HSE06-D3(BJ)//r2SCAN+rVV10 run on β-phase PbF2(111), reaction Pb(C2H5)* + F* → Pb vacancy + PbF(C2H5)(g) at a top Pb atom (originally bonded to 7 F), in-plane supercell area: 1.35 nm2 (remark: not checked against measurements; may include a rearrangement of the surface; the vacancy's form may be peculiar to r2SCAN+rVV10) finished: energy to desorb the etch product = 2.12 eV
ωB97M-V//r2SCAN+rVV10 run on InF3(01-12), reaction In(N2H4)2* + 3 F* → In vacancy + InF3(N2H4)2(g) at a top In atom (originally bonded to 6 F), 1.17 nm² cell (remark: not checked against measurements; a state may be metastable) finished: energy to desorb the etch product = 4.84 eV
HSE06-D3(BJ)//r2SCAN+rVV10 run on (10-14)-oriented MgCl2 surface, reaction Mg(CNCH3)* + 2 Cl* → Mg vacancy + MgCl2(CNCH3)(g) at a top Mg atom (originally bonded to 5 Cl), in-plane supercell area: 1.56 nm2 (remark: not checked against measurements) finished: energy to desorb the etch product = 3.27 eV
r2SCAN+rVV10 run on (010)-oriented YF3 surface, reaction Y(CO)* + 3 F* → Y vacancy + YF3(CO)(g) at a top Y atom (originally bonded to 8 F), in-plane supercell area: 1.66 nm2 (remark: not checked against measurements) finished: energy to desorb the etch product = 6.48 eV
RPBE//r2SCAN+rVV10 run on fivefold-coordinated site on FeF3(01-12), reaction Fe(hfac)* + 2 F* → Fe vacancy + FeF2(hfac)(g) at a top Fe atom (originally bonded to 5 F), in-plane supercell area: 1.33 nm2 (remark: not checked against measurements) finished: energy to desorb the etch product = 1.26 eV
rev-vdW-DF2//r2SCAN+rVV10 run on β-ZrF4(100) with one additional formula unit of ZrF4, reaction Zr(OiPr)4* → Zr(OiPr)4(g) at the added Zr atom (originally bonded to 6 F), in-plane supercell area: 1.54 nm2 (remark: not checked against measurements; a state may be metastable) finished: energy to desorb the etch product = 2.69 eV
RPBE//r2SCAN+rVV10 run on fivefold-coordinated site on CrF3(01-12), reaction Cr(Me2amd)* + 2 F* → Cr vacancy + CrF2(Me2amd)(g) (Me2amd = N,N'-dimethylacetamidinate) at a top Cr atom (originally bonded to 5 F), in-plane supercell area: 1.27 nm2 (remark: not checked against measurements; includes a rearrangement of the surface) finished: energy to desorb the etch product = 3.38 eV
HSE06-D3(BJ)//r2SCAN+rVV10 run on clean (111) surface of Cu2O, reaction CuCl(NH3)2* + H* (on O) → Cu vacancy holding 1 H + CuCl(NH3)2(g) at a top Cu atom (originally bonded to 1 O), in-plane supercell area: 1.24 nm2 (remark: not checked against measurements; a state may be metastable; another spin state is close in energy; its electronic state is in doubt) finished: energy to desorb the etch product = 3.40 eV
r2SCAN+rVV10 run on (100)-oriented HfF4 surface, reaction Hf(OiPr)2* + 2 F* → Hf vacancy + HfF2(OiPr)2(g) at a top Hf atom (originally bonded to 6 F), in-plane supercell area: 1.52 nm2 (remark: not checked against measurements; a state may be metastable) finished: energy to desorb the etch product = 4.46 eV
HSE06-D3(BJ)//r2SCAN+rVV10 run on (110)-oriented NiF2 surface, reaction Ni(py)* + 2 F* → Ni vacancy + NiF2(py)(g) (py = pyridine) at a top Ni atom (originally bonded to 5 F), in-plane supercell area: 1.20 nm2 (remark: not checked against measurements) finished: energy to desorb the etch product = 5.52 eV
RPBE//r2SCAN+rVV10 run on (10-14)-oriented NiCl2 surface, reaction Ni(CH3COO)2* → Ni vacancy + Ni(CH3COO)2(g) at a top Ni atom (originally bonded to 5 Cl), in-plane supercell area: 1.44 nm2 (remark: not checked against measurements; a structure isn't fully relaxed; another spin state is close in energy) finished: energy to desorb the etch product = 0.19 eV
ωB97M-V//r2SCAN+rVV10 run on fluorinated bixbyite In2O3(111), with 3.4 F per nm², reaction In(N2H4)* + 3 F* → In vacancy + InF3(N2H4)(g) at a top In atom (originally bonded to 3 O and 3 F), 1.78 nm² cell (remark: not checked against measurements; a state may be metastable) finished: energy to desorb the etch product = 6.05 eV